Relaxed structures from a DFT study of these cases:
- an O vacancy with 2 N in place of 2 O beside it near the interface of amorphous HfO2 on amorphous Al2O3
- an O vacancy near the interface of amorphous HfO2 on amorphous Al2O3

They can include metastable forms and reference structures, such as a clean host or a free molecule. Learned potentials proposed many of the starting structures, and made any amorphous part.

A periodic cell (Al52Hf40N2O155, charge +4), relaxed in r2SCAN:
249
Lattice="11 0 0 0 11 0 0 0 23.3476" pbc="T T T"
Al 3.334 7.134 0.01
O 0.77 4.472 0.126
Hf 0.099 6.515 0.206
Hf 1.206 9.428 0.335
Hf 4.688 2.234 0.433
O 9.682 3.093 0.509
O 3.784 5.415 0.524
O 2.436 0.098 0.593
O 7.172 7.227 0.642
Hf 8.179 1.858 0.803
Hf 8.127 8.915 1.042
Hf 4.52 9.967 1.004
O 10.146 8.222 1.136
O 1.828 7.558 1.165
O 4.441 7.785 1.345
O 7.524 4.919 1.52
O 8.601 10.992 1.452
O 0.936 1.85 1.655
Hf 5.424 5.745 1.746
O 6.356 9.786 1.707
O 5.087 3.706 1.943
O 4.437 1.081 2.024
O 10.262 5.665 2.022
Hf 0.08 3.691 2.086
O 0.963 9.74 2.385
Hf 2.268 0.599 2.742
O 7.089 1.8 2.667
O 1.76 4.305 2.804
O 3.525 9.87 2.804
Hf 2.984 7.928 3.045
Hf 10.762 8.125 3.131
O 8.454 9.005 3.104
Hf 8.495 5.272 3.22
Hf 7.404 10.881 3.25
O 4.064 6.268 3.406
O 6.67 6.446 3.426
O 9.579 3.5 3.54
Hf 5.177 2.517 3.626
O 1.332 6.988 3.572
O 3.341 1.783 4.065
O 9.418 6.929 4.207
O 8.899 0.561 4.441
O 1.127 0.777 4.403
O 7.194 4.138 4.425
Hf 2.515 5.071 4.401
O 4.472 4.146 4.514
Hf 7.353 8.037 4.616
O 6.209 9.819 4.554
O 10.815 9.052 4.925
Hf 8.361 2.521 5.024
O 6.378 1.711 5.222
O 3.046 8.292 5.224
Hf 5.697 5.602 5.284
Hf 10.634 0.024 5.433
O 1.699 3.51 5.449
O 5.608 7.619 5.643
O 1.25 6.013 5.816
O 7.756 6.373 5.894
Hf 2.464 1.624 5.999
O 8.472 8.98 5.968
Hf 4.628 9.375 5.98
O 4.068 0.285 6.071
O 10.179 2 6.134
Hf 10.016 7.462 6.213
O 3.798 5.697 6.402
O 4.116 2.765 6.711
O 10.022 5.495 6.745
O 1.328 0.013 6.824
O 8.193 3.272 6.924
Hf 2.465 7.224 6.934
Hf 0.711 4.298 7.022
Hf 5.572 1.342 7.151
O 6.112 5.019 7.201
O 0.647 8.159 7.35
O 9.851 10.63 7.431
Hf 8.129 5.178 7.488
O 7.638 0.834 7.601
O 5.832 10.105 7.603
Hf 7.906 9.797 7.721
O 1.643 2.524 7.8
O 3.582 8.765 7.831
Hf 4.403 4.316 7.962
O 8.904 7.71 8.001
Hf 9.403 1.769 8.051
O 1.876 5.45 8.276
O 10.328 3.657 8.441
Hf 0.592 9.97 8.365
O 5.815 2.846 8.625
O 3.941 0.965 8.715
O 10.961 0.862 9.4
Hf 4.264 10.075 9.395
O 8.474 5.5 9.485
O 4.285 5.887 9.485
Hf 2.028 1.712 9.637
O 3.39 3.453 9.633
O 8.498 9.756 9.642
O 2.084 10.453 9.695
Hf 9.405 7.524 9.929
O 8.875 2.282 9.985
O 5.797 8.625 10.024
O 0.069 8.69 9.975
Hf 2.39 5.274 10.226
Hf 9.755 4.12 10.264
O 5.799 0.229 10.421
Hf 5.07 2.226 10.394
O 2.326 7.274 10.503
O 0.97 3.765 10.564
O 10.518 6.061 10.926
Hf 4.507 7.326 10.886
Hf 7.145 9.882 11.112
O 3.413 1.39 11.188
O 3.66 9.21 11.22
Hf 10.088 0.948 11.326
O 8.255 7.944 11.436
Hf 1.55 9.028 11.401
O 5.273 3.683 11.615
O 1.059 1.527 11.747
O 8.136 0.525 11.945
O 5.968 6.527 12.149
O 10.87 10.191 12.14
N 10.022 3.085 12.224
O 3.453 5.746 12.185
Al 0.886 3.318 12.309
Al 5.17 5.009 12.731
Al 10.729 6.277 12.662
Al 2.67 1.211 12.762
Al 7.399 7.342 12.875
O 0.982 7.557 12.884
O 6.826 9.12 12.996
O 0.889 4.994 13.107
O 2.114 10.399 13.22
O 9.006 3.186 13.297
O 8.982 6.139 13.268
Al 8.131 1.452 13.449
O 2.25 2.929 13.421
Al 2.443 6.611 13.492
O 4.256 0.655 13.604
O 6.651 2.597 13.561
O 9.871 0.939 13.775
N 6.562 4.049 13.882
O 3.541 8.037 13.888
Al 0.321 10.642 13.866
Al 8.318 4.682 14.049
Al 3.637 9.937 14.214
Al 5.544 1.484 14.418
O 4.712 5.598 14.446
O 7.011 0.463 14.552
Al 6.832 9.7 14.646
Al 1.665 4.113 14.734
O 6.87 7.173 14.681
Al 4.914 7.389 14.926
O 1.034 1.065 14.962
Al 10.565 2.036 15.053
O 2.184 5.814 15.089
O 5.189 9.344 15.181
O 10.758 9.637 15.201
O 10.912 3.774 15.271
Al 5.46 4.332 15.397
O 5.098 2.584 15.734
O 8.186 9.194 15.656
O 8.494 5.013 15.785
O 3.255 10.784 15.771
Al 8.207 7.392 15.922
O 2.435 3.159 16.038
Al 2.376 1.303 16.079
O 9.976 7.037 16.095
O 9.634 1.274 16.309
Al 10.297 5.15 16.426
Al 9.32 10.411 16.389
Al 0.069 8.422 16.48
O 4.304 7.167 16.591
Al 2.418 6.257 16.832
O 5.916 4.854 17.017
O 1.645 7.897 17.131
Al 4.34 10.212 17.098
O 0.797 5.475 17.294
Al 5.562 2.219 17.448
O 7.277 2.808 17.447
Al 7.707 4.662 17.412
O 7.394 7.047 17.46
O 5.443 0.522 17.628
Al 8.58 1.658 17.647
O 10.364 9.653 17.62
O 8.073 10.985 17.639
O 2.666 1.504 17.775
Al 2.601 3.349 17.83
Al 5.617 7.467 17.756
O 9.621 4.387 17.935
O 3.257 5.11 17.948
O 5.542 9.173 17.923
O 2.94 10.026 18.211
O 4.458 3.098 18.553
Al 4.955 4.907 18.576
Al 6.778 10.287 18.624
Al 2.105 8.609 18.703
O 1.183 3.482 18.913
Al 0.223 5.011 18.999
O 7.667 5.115 19.146
O 9.211 2.069 19.197
O 5.361 6.545 19.196
Al 10.7 10.341 19.234
Al 2.703 0.465 19.294
Al 8.017 6.984 19.299
O 7.601 8.86 19.447
O 0.864 0.615 19.48
O 9.739 6.913 19.481
Al 8.863 3.848 19.656
O 0.693 8.972 19.69
O 1.149 6.248 19.919
O 3.095 7.886 19.935
O 6.735 0.421 20.109
Al 0.978 2.265 20.191
O 2.728 1.949 20.338
O 5.373 4.425 20.349
O 9.472 10.769 20.391
Al 3.968 3.16 20.459
O 10.34 4.241 20.54
Al 0.02 7.532 20.451
O 3.815 10.614 20.526
Al 8.292 1.266 20.56
Al 2.711 6.283 20.773
O 7.873 3.044 20.912
Al 5.759 6.099 21.023
O 7.304 6.996 21.04
O 2.981 4.502 21.124
Al 4.009 8.862 21.145
Al 7.279 8.755 21.174
Al 5.314 0.276 21.268
O 5.089 2.211 21.448
O 5.688 9.366 21.544
Al 6.397 3.483 21.674
O 4.345 6.954 21.73
O 0.459 2.364 21.901
Al 9.588 10.629 22.134
O 0.121 8.061 22.161
O 8.524 1.01 22.329
Al 10.409 3.845 22.332
O 1.963 6.315 22.42
O 8.443 9.297 22.406
O 6.396 5.103 22.46
O 9.491 5.533 22.698
O 3.14 8.947 22.783
Al 2.522 4.522 22.903
O 0.135 10.926 22.88
O 5.15 0.355 23.043
O 2.82 2.748 23.232
Al 1.342 1.483 23.264
O 6.616 2.7 23.314
Al 7.828 5.741 23.277

A periodic cell (Al52Hf40N2O155, charge +6), relaxed in r2SCAN:
249
Lattice="11 0 0 0 11 0 0 0 23.3476" pbc="T T T"
Al 3.32 7.12 0.006
O 0.757 4.465 0.121
Hf 0.092 6.507 0.188
Hf 1.192 9.412 0.336
Hf 4.674 2.23 0.424
O 9.675 3.099 0.511
O 3.774 5.401 0.523
O 2.426 0.083 0.596
O 7.156 7.228 0.639
Hf 8.176 1.864 0.804
Hf 8.126 8.906 1.049
Hf 4.516 9.953 0.985
O 10.146 8.213 1.14
O 1.819 7.54 1.169
O 4.438 7.764 1.337
O 7.525 4.925 1.491
O 8.583 10.994 1.457
O 0.918 1.828 1.649
Hf 5.436 5.74 1.7
O 6.349 9.78 1.698
O 5.088 3.698 1.946
O 4.444 1.074 2.021
O 10.294 5.701 2.042
Hf 0.092 3.672 2.062
O 0.965 9.697 2.406
Hf 2.245 0.564 2.726
O 7.106 1.828 2.709
O 1.786 4.272 2.762
O 3.53 9.857 2.789
Hf 3.003 7.913 3.022
Hf 10.784 8.039 3.117
O 8.436 9.003 3.111
Hf 8.51 5.282 3.173
Hf 7.394 10.877 3.224
O 4.097 6.254 3.419
O 6.691 6.451 3.432
O 9.58 3.501 3.511
Hf 5.149 2.482 3.595
O 1.374 6.936 3.571
O 3.316 1.759 4.048
O 9.387 6.92 4.223
O 8.894 0.568 4.418
O 1.096 0.766 4.382
Hf 2.513 5.051 4.356
O 4.471 4.113 4.508
O 7.268 4.227 4.497
O 6.172 9.835 4.53
Hf 7.326 8.065 4.622
O 10.796 8.998 4.924
Hf 8.363 2.532 4.979
O 6.377 1.757 5.237
Hf 5.668 5.597 5.208
O 3.038 8.315 5.2
O 1.679 3.5 5.422
Hf 10.604 10.975 5.373
O 5.582 7.615 5.618
O 1.26 5.979 5.789
Hf 4.63 9.39 5.947
Hf 2.446 1.618 5.958
O 8.403 9.096 5.968
O 4.075 0.301 6.074
O 10.181 1.966 6.126
O 7.819 6.549 6.053
Hf 9.911 7.502 6.216
O 3.792 5.697 6.376
O 4.093 2.759 6.714
O 10.033 5.562 6.824
O 1.36 10.986 6.778
O 8.234 3.258 6.904
Hf 2.454 7.222 6.865
Hf 0.715 4.323 6.99
Hf 5.582 1.37 7.125
O 6.116 4.991 7.115
O 0.627 8.101 7.349
O 9.874 10.615 7.38
Hf 8.115 5.151 7.458
O 5.841 10.156 7.595
O 7.667 0.896 7.678
O 1.605 2.525 7.772
O 3.567 8.77 7.809
Hf 7.931 9.86 7.759
Hf 4.405 4.329 7.909
Hf 9.467 1.782 7.993
O 8.921 7.96 8.085
O 1.883 5.447 8.261
Hf 0.641 9.918 8.272
O 10.323 3.658 8.428
O 5.809 2.859 8.635
O 3.891 0.976 8.727
O 10.985 0.792 9.256
Hf 4.253 10.073 9.332
O 8.528 5.55 9.433
O 4.327 5.87 9.472
Hf 2.001 1.657 9.554
O 3.368 3.462 9.579
O 2.094 10.412 9.687
O 8.616 10.151 9.787
Hf 9.43 7.541 9.935
O 5.833 8.658 9.949
O 0.055 8.783 10.006
Hf 9.831 4.2 10.238
Hf 2.427 5.269 10.19
O 9.182 2.317 10.322
Hf 4.992 2.253 10.378
O 2.363 7.295 10.447
O 5.721 0.268 10.452
O 0.98 3.807 10.609
Hf 4.551 7.342 10.813
O 10.552 6.139 10.917
Hf 9.994 0.451 11.062
Hf 7.078 9.942 11.117
O 3.281 1.493 11.206
O 3.707 9.212 11.204
O 8.187 8.015 11.335
Hf 1.609 8.989 11.378
O 0.833 1.387 11.655
O 5.215 3.659 11.656
O 8.129 0.505 11.985
O 5.941 6.552 12.128
Al 0.84 3.051 12.193
O 3.404 5.731 12.175
O 10.854 10.018 12.257
N 10.144 3.791 12.515
Al 5.142 5.023 12.722
Al 10.623 6.389 12.659
Al 2.702 1.166 12.801
Al 7.374 7.408 12.837
O 1.065 7.402 12.884
O 6.827 9.155 12.996
O 0.179 4.747 13.144
O 8.891 6.322 13.245
O 2.145 10.417 13.223
Al 8.206 1.501 13.431
O 2.106 2.903 13.396
O 9.097 3.488 13.377
Al 2.591 6.644 13.541
O 4.293 0.698 13.612
O 6.762 2.679 13.587
O 9.927 1.096 13.744
N 6.531 4.123 13.882
O 3.58 8.077 13.912
Al 0.333 10.652 13.894
Al 8.2 4.896 14.092
Al 3.689 9.951 14.239
Al 5.608 1.543 14.395
O 4.644 5.631 14.428
O 7.062 0.515 14.53
Al 6.863 9.762 14.645
O 6.861 7.13 14.666
Al 1.626 3.973 14.83
Al 4.971 7.43 14.945
O 1.051 1.026 15.019
O 2.074 5.709 14.983
Al 10.583 1.99 15.163
O 5.24 9.354 15.162
O 10.744 9.649 15.212
O 10.935 3.691 15.429
Al 5.415 4.368 15.406
O 8.18 9.184 15.648
O 5.128 2.607 15.717
O 8.488 5.083 15.811
O 3.287 10.759 15.787
Al 8.201 7.385 15.938
O 2.514 3.087 16.045
Al 2.392 1.241 16.135
O 9.982 7.043 16.089
O 9.612 1.212 16.346
Al 9.296 10.377 16.434
Al 10.289 5.155 16.455
Al 0.069 8.424 16.482
O 4.305 7.169 16.575
Al 2.393 6.23 16.798
O 5.913 4.865 17.015
O 1.656 7.884 17.098
Al 4.326 10.232 17.165
O 0.801 5.472 17.289
Al 5.567 2.227 17.442
O 7.28 2.811 17.439
Al 7.699 4.663 17.428
O 7.377 7.065 17.471
O 5.44 0.534 17.641
O 10.355 9.624 17.639
Al 8.55 1.63 17.672
O 8.047 10.953 17.664
O 2.672 1.475 17.814
Al 5.601 7.469 17.773
Al 2.628 3.318 17.851
O 3.264 5.091 17.888
O 9.614 4.397 17.95
O 5.518 9.174 17.953
O 2.906 10.019 18.227
O 4.454 3.095 18.551
Al 4.949 4.903 18.578
Al 2.095 8.58 18.698
Al 6.767 10.267 18.666
O 1.191 3.473 18.901
Al 0.229 4.997 19.004
O 9.188 2.069 19.207
O 7.653 5.112 19.156
O 5.345 6.537 19.205
Al 2.68 0.445 19.336
Al 8.004 6.977 19.319
Al 10.694 10.329 19.251
O 0.847 0.612 19.496
O 9.724 6.91 19.494
O 7.572 8.835 19.483
Al 8.858 3.85 19.667
O 0.694 8.959 19.69
O 1.147 6.248 19.907
O 3.096 7.874 19.929
O 6.728 0.417 20.129
Al 0.964 2.268 20.195
O 5.37 4.412 20.349
O 2.716 1.944 20.356
O 9.457 10.761 20.395
Al 3.961 3.151 20.471
O 10.351 4.229 20.534
Al 0.012 7.526 20.451
O 3.812 10.601 20.535
Al 8.286 1.266 20.579
Al 2.703 6.279 20.773
O 7.883 3.055 20.942
Al 5.736 6.085 21.031
O 2.973 4.499 21.117
O 7.296 6.965 21.08
Al 3.999 8.85 21.15
Al 7.262 8.731 21.211
Al 5.307 0.268 21.277
O 5.084 2.206 21.457
O 5.674 9.353 21.574
Al 6.389 3.477 21.684
O 4.328 6.947 21.734
O 0.44 2.354 21.904
Al 9.582 10.62 22.137
O 0.117 8.06 22.161
O 8.524 1.006 22.342
Al 10.397 3.834 22.326
O 1.95 6.303 22.416
O 8.442 9.287 22.418
O 6.348 5.094 22.487
O 9.483 5.527 22.69
O 3.123 8.933 22.785
Al 2.51 4.51 22.899
O 0.129 10.914 22.884
O 5.137 0.354 23.046
O 2.803 2.737 23.227
Al 7.812 5.76 23.23
Al 1.329 1.466 23.254
O 6.607 2.692 23.324

A periodic cell (Al52Hf40N2O155, charge +6), relaxed in HSE06:
249
Lattice="11 0 0 0 11 0 0 0 23.3476" pbc="T T T"
O 0.755 4.462 0.109
Hf 0.087 6.504 0.153
Hf 1.178 9.402 0.34
Hf 4.669 2.232 0.411
O 9.678 3.088 0.489
O 3.77 5.391 0.513
O 2.417 0.074 0.594
O 7.154 7.236 0.607
Hf 8.18 1.856 0.787
Hf 8.131 8.9 1.022
Hf 4.505 9.942 0.955
O 10.154 8.212 1.118
O 1.801 7.522 1.17
O 4.426 7.746 1.333
O 8.562 10.983 1.437
O 7.519 4.948 1.458
O 0.92 1.823 1.643
Hf 5.432 5.731 1.686
O 6.34 9.771 1.661
O 5.092 3.695 1.944
O 4.448 1.083 2.018
Hf 0.105 3.673 2.033
O 10.317 5.735 2.041
O 0.977 9.653 2.407
Hf 2.265 0.556 2.715
O 7.142 1.824 2.749
O 1.764 4.231 2.822
O 3.539 9.846 2.763
Hf 3.023 7.902 3.018
Hf 8.492 5.28 3.14
Hf 10.813 7.944 3.082
O 8.409 8.972 3.085
Hf 7.371 10.834 3.195
O 9.556 3.5 3.436
O 4.112 6.242 3.426
O 6.694 6.447 3.428
Hf 5.142 2.487 3.599
O 1.423 6.886 3.584
O 3.317 1.743 4.062
O 9.393 6.891 4.215
O 8.882 0.497 4.38
O 1.119 0.725 4.363
O 7.22 4.196 4.408
Hf 2.502 5.054 4.39
O 4.444 4.102 4.523
O 6.186 9.797 4.529
Hf 7.359 8.038 4.63
Hf 8.329 2.491 4.839
O 10.83 8.918 4.889
O 6.351 1.74 5.238
Hf 5.663 5.583 5.19
O 3.076 8.297 5.207
Hf 10.623 10.889 5.297
O 1.683 3.518 5.496
O 5.631 7.595 5.651
O 1.243 5.988 5.841
Hf 2.436 1.604 5.965
O 10.191 1.921 5.958
O 8.45 9.051 5.959
Hf 4.658 9.377 5.96
O 4.065 0.283 6.1
O 7.876 6.481 6.054
Hf 9.952 7.46 6.225
O 3.795 5.7 6.388
O 4.063 2.747 6.753
O 8.28 3.234 6.765
O 1.315 10.99 6.764
O 10.066 5.545 6.94
Hf 2.47 7.237 6.888
Hf 5.569 1.368 7.142
Hf 0.73 4.326 7.066
O 6.129 4.956 7.087
O 9.877 10.627 7.325
O 0.658 8.147 7.366
Hf 8.126 5.096 7.456
O 5.87 10.159 7.582
O 7.696 0.898 7.739
Hf 9.52 1.749 7.767
O 1.496 2.481 7.809
O 3.596 8.771 7.813
Hf 7.949 9.845 7.75
Hf 4.419 4.334 7.921
O 8.983 7.967 8.063
O 1.904 5.437 8.304
Hf 0.604 9.953 8.294
O 10.166 3.559 8.518
O 5.828 2.868 8.638
O 3.924 0.989 8.738
Hf 4.254 10.091 9.341
O 10.805 0.845 9.354
O 8.534 5.63 9.43
O 4.351 5.859 9.488
Hf 1.963 1.702 9.632
O 3.361 3.441 9.571
O 2.059 10.498 9.662
O 8.581 9.927 9.756
Hf 9.42 7.663 9.957
O 5.821 8.65 9.959
O 0.091 8.818 10.034
Hf 9.893 4.413 10.263
Hf 2.483 5.253 10.252
O 5.746 0.256 10.445
Hf 4.995 2.236 10.377
O 2.382 7.276 10.463
O 0.982 3.831 10.594
Hf 4.564 7.335 10.842
O 10.576 6.217 10.957
O 9.4 2.595 11.143
Hf 7.074 9.894 11.125
O 3.305 1.462 11.199
O 3.689 9.219 11.173
Hf 10.105 0.469 11.251
O 8.21 8 11.422
Hf 1.632 8.956 11.42
O 5.22 3.68 11.617
O 0.883 1.479 11.696
O 8.149 0.482 11.929
O 5.991 6.534 12.122
N 9.895 3.395 12.214
O 3.47 5.763 12.176
Al 0.827 3.239 12.293
O 10.907 10.01 12.308
Al 5.189 5.018 12.722
Al 10.776 6.284 12.73
Al 2.679 1.188 12.792
Al 7.402 7.373 12.878
O 1.097 7.494 12.901
O 6.795 9.133 13.003
O 0.789 4.889 13.138
O 8.964 3.332 13.239
O 2.152 10.422 13.243
O 8.992 6.202 13.26
Al 8.165 1.488 13.396
O 2.146 2.839 13.426
O 4.295 0.671 13.578
O 6.684 2.645 13.569
Al 2.577 6.628 13.55
O 9.921 1.05 13.702
N 6.542 4.067 13.875
O 3.608 8.077 13.889
Al 0.383 10.624 13.962
Al 8.255 4.79 14.065
Al 3.699 9.966 14.237
Al 5.575 1.513 14.404
O 4.696 5.63 14.421
O 7.046 0.497 14.501
Al 6.852 9.744 14.646
Al 1.606 4.093 14.731
O 6.889 7.148 14.666
Al 4.966 7.419 14.946
O 1.019 1.008 15.052
Al 10.574 2 15.115
O 2.173 5.79 15.077
O 5.229 9.367 15.195
O 10.744 9.621 15.237
O 10.877 3.733 15.31
Al 5.431 4.354 15.393
O 8.181 9.188 15.647
O 5.092 2.598 15.714
O 8.479 5.038 15.793
O 3.307 10.822 15.77
Al 8.204 7.389 15.938
O 2.421 3.154 16.025
Al 2.396 1.309 16.102
O 9.968 7.031 16.105
O 9.575 1.23 16.293
Al 10.274 5.141 16.442
Al 9.298 10.382 16.424
Al 0.054 8.407 16.515
O 4.33 7.176 16.584
Al 2.39 6.243 16.829
O 5.905 4.855 17.007
O 1.642 7.886 17.133
Al 4.345 10.245 17.129
O 0.783 5.461 17.288
Al 5.547 2.237 17.437
O 7.262 2.81 17.426
Al 7.69 4.656 17.414
O 7.38 7.059 17.466
O 5.447 0.544 17.643
Al 8.536 1.635 17.643
O 10.346 9.634 17.644
O 8.053 10.956 17.659
O 2.678 1.515 17.786
Al 2.597 3.358 17.825
Al 5.614 7.485 17.773
O 9.604 4.384 17.938
O 3.251 5.116 17.931
O 5.521 9.189 17.949
O 2.922 10.036 18.198
O 4.447 3.114 18.541
Al 4.947 4.915 18.567
Al 2.106 8.611 18.699
Al 6.768 10.274 18.658
O 1.184 3.481 18.911
Al 0.213 4.998 19
O 7.652 5.108 19.143
O 9.168 2.064 19.184
O 5.359 6.545 19.202
Al 10.703 10.345 19.241
Al 2.696 0.464 19.296
Al 8 6.969 19.313
O 0.862 0.62 19.474
O 9.719 6.913 19.491
O 7.558 8.827 19.477
Al 8.849 3.839 19.647
O 0.696 8.973 19.684
O 1.135 6.244 19.909
O 3.087 7.878 19.928
O 6.727 0.404 20.133
Al 0.986 2.265 20.186
O 2.731 1.943 20.339
O 5.37 4.417 20.336
Al 3.965 3.16 20.444
Al 0.014 7.535 20.43
O 9.467 10.773 20.385
O 10.332 4.223 20.526
O 3.807 10.596 20.519
Al 8.282 1.263 20.561
Al 2.698 6.277 20.758
O 7.876 3.047 20.928
Al 5.73 6.085 21.017
O 2.976 4.499 21.109
O 7.295 6.961 21.084
Al 3.991 8.849 21.144
Al 7.25 8.731 21.2
Al 5.295 0.266 21.264
O 5.078 2.215 21.45
O 5.663 9.35 21.58
Al 6.387 3.474 21.669
O 4.321 6.944 21.723
O 0.451 2.351 21.891
O 0.12 8.056 22.144
Al 9.583 10.624 22.121
O 8.529 1.008 22.328
Al 10.392 3.823 22.308
O 1.949 6.297 22.407
O 8.441 9.291 22.394
O 6.339 5.087 22.471
O 9.478 5.519 22.683
O 3.118 8.923 22.788
Al 2.51 4.505 22.878
O 0.123 10.909 22.884
O 5.109 0.36 23.029
Al 1.323 1.461 23.249
O 2.798 2.736 23.224
Al 7.8 5.776 23.187
O 6.606 2.681 23.318
Al 3.312 7.107 23.344
